{"formula": "amorphous As2Se3 network", "case": "reaction As-Se + H2O → As-OH + H-Se of one molecule with one As-Se bond, one site selected for a low-lying transition state and product, d(As–Se) = 2.4 Å, ∠As–Se–As = 86°, attacked As with 3 Se neighbors, leaving Se with 2 As", "xc": "PBE0-D3(BJ) on r2SCAN+rVV10 geometries", "remark": "the same calculation in r2SCAN+rVV10 missed its lab check on reaction energies; a learned potential made the glass; the molecule falls apart with next to no barrier", "reaction energy ΔE referenced to the isolated molecule and the bare glass, negative if favorable [eV]": 0.34}
{"formula": "aqueous conversion of [Cd(H2O2)(OH)2(H2O)3] (octahedral, singlet, ligand bound by 1 OH, protonated at O and coordinated O) to [Cd(HO2)(OH)(H2O)4] (octahedral, singlet, ligand bound by 1 O, protonated at O)", "case": "balanced by liquid water; ligand, in any protonation state: peroxide", "xc": "ωB97M-V/SMD//B3LYP-D4 with 12 explicit outer waters and a learned potential's vibrations", "remark": "not checked against measurements; unsure by about 10 kJ/mol; a species often fell apart among outer waters", "standard Gibbs energy change at 25 °C [kJ/mol]": 13.0}
{"formula": "amorphous In-Ga-Zn-O (In:Ga:Zn = 4:1:1)", "case": "Zn atom (bonded to 4 O; 3.00 Å from the defect) at an O vacancy holding one H (charge +1; as H on metal; the missing O was bonded to 3 In and 1 Ga; nearest metals In at 2.1 Å, Ga at 2.2 Å, In at 2.3 Å, In at 2.7 Å and Zn at 3.0 Å)", "xc": "HSE06 on r2SCAN geometries", "remark": "such values missed their lab check; a learned potential made the glass", "⁶⁷Zn quadrupolar coupling constant C_Q [MHz]": 25.8}
{"formula": "thermal ALD of Ru on Ru(0001) from Ru(chd)(CO)3, then O2, then NH3", "case": "doses: 10 Pa for 2 s then 100 Pa for 10 s then 100 Pa for 10 s, with 5 s purges, chd: 1,3-cyclohexadiene", "xc": "a mean-field microkinetic model on r2SCAN+rVV10//rev-vdW-DF2 (worse than guessing on published processes)", "remark": "this model missed its lab check; the model has no sink for the precursor's carbon, so any that stays limits growth; unlimited, CVD-like growth from an endless supply of gas, with solid C favoured", "net Ru gain per ALD cycle at a substrate temperature of 200 °C [atoms/nm²]": 200, "net Ru gain per ALD cycle at a substrate temperature of 300 °C [atoms/nm²]": 25000, "net Ru gain per ALD cycle at a substrate temperature of 400 °C [atoms/nm²]": 120000}
{"formula": "In-Ga-O in the amorphous phase (In:Ga at. ratio 1:5)", "case": "Ga atom (neighbours O at 1.84, 1.85, 1.86 and 1.87 Å; nearest metal Ga at 3.07 Å; 4.65 Å from the defect) at an O vacancy (charge +1; the missing O was bonded to 1 In and 2 Ga; nearest metals Ga at 1.5 Å, Ga at 2.0 Å, In at 2.5 Å, Ga at 3.3 Å and Ga at 3.6 Å)", "xc": "LAK on r2SCAN geometries", "remark": "a learned potential made the glass; this form is never the stable one in HSE06", "s-channel spin population in the atom's projector augmented-wave sphere [electrons]": 0.002, "α minus β p-electron population in the atom's PAW sphere [electrons]": 0.001, "d-orbital spin population in the atom's PAW sphere [electrons]": 0.001}
{"formula": "a-InGaZnO4 (low density, 5.24 g/cc)", "case": "O atom (bonded to 2 In and 1 Zn; to 3 In and 1 Zn without the defect; 2.98 Å from the defect) at interstitial H (charge -1; as a hydroxyl; nearest metals Zn at 2.5 Å, Ga at 2.5 Å, In at 2.6 Å, In at 2.7 Å and Zn at 3.0 Å)", "xc": "LAK on r2SCAN geometries", "remark": "such values missed their lab check; a learned potential made the glass; metals trap two of the electrons, and in HSE06 such forms are almost never as stable as charge +1; includes a lasting rearrangement of the glass", "¹⁷O quadrupole coupling C_Q (eQV_zz/h) [MHz]": 3.37}
{"formula": "monoclinic HfO2(010) between TiN(001) electrodes", "case": "added O atom (bonded to 5 Ti at 2.12 to 2.22 Å; in the electrode's outer plane) at O on N's site (in the electrode's outer plane) in a stack", "xc": "r2SCAN ΔSCF", "remark": "atoms' shifts narrowly missed their lab check; one small model of the interface; the stack has a lower, rebuilt form; the shift's zero is unsure by a few tenths of an eV", "O 1s CLS vs. the average BE 3–5.5 Å from the metal in defect-free m-HfO2(010) [eV]": -0.48}
{"formula": "Ga-Zn-O in the amorphous phase (Ga:Zn at. ratio 1:2)", "case": "O atom (bonded to 1 Ga and 2 Zn; to 2 Ga and 2 Zn without the defect; 2.83 Å from the defect) at interstitial H (charge -1; as a hydroxyl; nearest metals Zn at 2.3 Å, Zn at 2.4 Å, Ga at 2.6 Å, Ga at 2.6 Å and Ga at 2.9 Å)", "xc": "DFT (r2SCAN)", "remark": "not checked against measurements; a learned potential made the glass; metals trap two of the electrons, and in HSE06 such forms are almost never as stable as charge +1; without the cell's charged background, about 0.2 eV higher per unit of positive charge; with the core hole its sign may differ", "initial-state ΔBE(O 1s) vs. the O mean in the defect-free film [eV]": -0.42, "O 1s binding energy shift in the initial-state approximation, relative to the same atom without the defect [eV]": -0.42}
{"formula": "bulk solid phase of Al2O3", "sg": "R-3c", "case": "etch reaction 1/2 Al2O3(s) + 3 HCl(g) + pyridine(g) → AlCl3(py)(g) + 1.5 H2O(g) (py = pyridine)", "xc": "HSE06-D3(BJ)//r2SCAN+rVV10", "remark": "only r2SCAN+rVV10 has a lab check's verdict", "overall ΔE per removed atom [eV]": -0.27}
{"formula": "CH2CHC adsorbed on Al-terminated θ-CuAl2(001)", "xc": "r2SCAN+rVV10//rev-vdW-DF2", "remark": "the same calculation in rev-vdW-DF2 missed its lab check", "ΔE_f [CH4(g)/H2(g) reference] [eV]": 3.42}
{"formula": "w-Zn0.67Mg0.33O with 2.08% Ce and 2.08% compensating vacancies on the cation sublattice", "case": "cell and ions relaxed to zero stress, single Zn30Mg16CeO48 SQS cell", "xc": "DFT (LDA)", "remark": "not checked against measurements", "c-axis longitudinal acoustic velocity with piezoelectric stiffening [km/s]": 6.71}
{"formula": "β-Si3N4(0001) surface with 6.0 NH2/nm² and 6.0 NH/nm²", "case": "reaction N-SiH3* + NH3 → N-SiH2(NH2)* + H2 (co-reactant's ligand exchange; following N-H* + SiH3(NiPr2) → N-SiH3* + HNiPr2; the grafted Si is bonded to one NH of the surface), 1.50 nm² simulation cell", "xc": "transition-state theory on ωB97M-V//r2SCAN+rVV10", "remark": "r2SCAN+rVV10 missed its lab check on barriers", "log10(rate/s⁻¹) per free site from the gas at 1 Torr, 100 °C": -16.3, "log10(rate/s⁻¹) per free site from the gas at 1 Torr, 200 °C": -12.7, "log10(rate/s⁻¹) per free site from the gas at 1 Torr, 300 °C": -10.4, "log10(rate/s⁻¹) per free site from the gas at 1 Torr, 400 °C": -8.8, "lg(k/s⁻¹), adsorbed state → TS, at 100 °C": -9.8, "lg(k/s⁻¹), adsorbed state → TS, at 200 °C": -5.8}
{"formula": "amorphous WO3 with 4.1 OH per nm² (a model of tungsten's native oxide)", "case": "reaction [C4H12NSi]H* + Ru(EtCp)2 → [C4H12NSi]Ru(EtCp)* + EtCpH (Ru(EtCp)2 = bis(ethylcyclopentadienyl)ruthenium) at a full inhibitor layer of bis(dimethylamino)dimethylsilane (bound by SiMe2(NMe2)2 + 2 H* → SiC4H13N* + C2H7N; 2.0 per nm²), 1.46 nm² cell, gas at 10 Pa", "xc": "transition-state theory on HSE06-D3(BJ)//r2SCAN+rVV10", "remark": "not checked against measurements; a structure isn't fully relaxed; from a constrained structure, not a true saddle; one patch of a glass that a learned potential made; with estimated vibrations", "E_a(from adsorbed state, 250 °C) in the Arrhenius rate law [eV]": 5.07, "lg(k/s⁻¹) for the reaction starting from the adsorbed state, 250 °C": -35.7, "log10 of the reactive uptake coefficient at 250 °C": -46.6}
{"formula": "rutile tin dioxide", "sg": "P4_2/mnm", "case": "Mn_i, in the lowest-energy configuration along its migration path", "xc": "hybrid DFT (HSE06)", "remark": "the supercell may bias an open shell's anisotropy; not checked against measurements", "lowest of the three principal elastic dipole components, charge +3, Fermi level pinned to the VBM (positive = lattice dilation) [eV]": 7.6, "intermediate principal component of the defect elastic dipole in charge state +3, Fermi energy at the valence-band maximum, positive for a defect that expands the host [eV]": 11.5, "largest principal elastic dipole component, q = +3, Fermi level referenced to and set at the VBM (positive sign for lattice dilation) [eV]": 18.5}
{"formula": "F/MoSi2(110) (atomic adlayer, tetragonal substrate, Mo/Si termination)", "case": "periodic surface cell of 1.25 square nanometres", "xc": "optB88-vdW//rev-vdW-DF2", "remark": "not checked against measurements", "E_f per adsorbate at 0.8 nm⁻² (average, referenced to F2(g)) [eV]": -3.81, "E_f per adsorbate at 2.4 nm⁻² (average, referenced to F2(g)) [eV]": -3.78, "E_f per adsorbate at 5.6 nm⁻² (average, referenced to F2(g)) [eV]": -3.70, "E_f per adsorbate at 8.0 nm⁻² (average, referenced to F2(g)) [eV]": -3.66, "E_f per adsorbate at 15.2 nm⁻² (average, referenced to F2(g)) [eV]": -3.33}
{"formula": "HfO2 in the monoclinic P21/c phase, V substituting on 6.25% of cation sites and N on 3.12% of anion sites", "case": "cell and ions relaxed to zero stress, single Hf30V2O62N2 SQS cell", "xc": "r2SCAN+rVV10", "effective number of nearest neighbors of V": 3.1, "average bond length of V [Å]": 1.771, "effective number of nearest neighbors of Hf": 6.7, "average bond length of Hf [Å]": 2.125, "effective number of nearest neighbors of O": 3.4, "average bond length of O [Å]": 2.117}